Simulation summary

At the HSE06 level, PdRb2SSe (space group C2/m) (ordered C2/m structure with 50% unlike-atom pairs) shows a computed band gap of 2.08 eV.

According to DD-r2SCANH, Zr2Pd2InBi (space group I-42d) has a computed band gap of 0.64 eV.